Calculated properties

When a neutral P vacancy (site 1 of 8) in ordered Ga$_{0.875}$Al$_{0.125}$P [R3m, #160] (48-atom cell) is calculated with r²SCAN, the mean outward shift of the defect site's first shell of neighbours is -0.196 Å and the largest shift of a host atom is 0.308 Å.
We ran r²SCAN on Al substituting for Pt in MnCoPtNi [Pmmm] (1 in 8) and found that its density of states within about 0.4 eV of the Fermi level is 0.587 states/eV per atom, its spin polarisation near the Fermi level is -41.22 % and its largest spin moment on one atom is 3.828 μB.
We ran r²SCAN+rVV10 on the MoCoNi$_{2}$(001) surface [Cmcm, #63] (4.1 Å film) and found that its surface energy is 2.7 J/m2.
We ran PBEsol on Au substituting for Fe (site 2 of 4) in Fe13Ge3 [Pm-3m] (1 in 26) and found that its substitution energy is 0.9 eV.
When a (110) film of CoFe (about 8 Å thick) is calculated with PBEsol, the net magnetic moment is 2.2 μB/atom.
We ran r²SCAN on Co3Al2B2 [Cmmm] and found that its density of states within about 0.2 eV of the Fermi level is 0.608 states/eV per atom.
We ran r²SCAN on Fe substituting for Cu in PdCu2In [P4/mmm] (1 in 16) and found that its density of states within about 0.4 eV of the Fermi level is 0.367 states/eV per atom, its spin polarisation near the Fermi level is -5.44 %, its net spin moment of the cell is 2.645 μB and its largest spin moment on one atom is 3.002 μB.
We ran HSE06 on ullmannite-type IrSbSe [P2$_{1}$3, #198] and found that its calculated smallest direct gap is 2.114 eV.
When Ga2AlInTeSeS2 [Cm] is calculated with PET-OMat-S+D3(BJ) (machine-learned potential), the volume is 25 Å³/atom.
When a neutral Sr antisite on the La site (site 2 of 4) in Sr$_{3}$La$_{4}$O$_{9}$ [R3, #146] (32-atom cell) is calculated with B3LYP (remark: doubtful: the k-mesh, or the interpolation on it, may be too coarse), the calculated widest gap near the Fermi level is 4.342 eV.
We ran BEEF-vdW on Ta$_{2}$AlC MAX phase and found that its density of states within about 0.2 eV of the Fermi level is 0.333 states/eV per atom.
We ran MACE-MPA-0 (machine-learned potential) on the Y$_{2}$Sc$_{4}$Sn$_{3}$O$_{2}$(101) surface [I4/mmm, #139] (12.8 Å film) and found that its surface energy is 1.0 J/m2.
We ran HSE12s on a neutral Ga vacancy in BiGaSe3 [P-1] (30-atom cell) (remark: doubtful) and found that its net spin moment of the cell is 1 μB.
We ran HSE06 on the Y$_{6}$Rh$_{5}$Cu(010) surface [Cmmm, #65] (14.3 Å film) and found that its calculated band gap is 0.0 eV.
We ran OFR2 on a neutral V-on-Cr antisite (next to 8 Cr) in V3Cr5 [Im-3m] (32-atom cell, Cr-rich) (remark: doubtful: it includes the strain energy of another functional's geometry) and found that its formation energy is 0.0 eV.
When Ni$_{5}$PbAs [P4/mmm, #123] is calculated with PBEsol, the density of states within about 0.4 eV of the Fermi level is 0.559 states/eV per atom.